PBEsol predicts that CaPdAu (Imma) has a lowest zone-center optical phonon frequency (negative if imaginary) of 58.55 1/cm.